{"formula": "NbZnPt2", "sg": "P4/mmm", "xc": "LDA (VWN)", "remark": "doubtful: it includes the strain energy of another functional's geometry", "mixing energy relative to NbPt and ZnPt in the P4/mmm structure [meV atom⁻¹]": 267.7}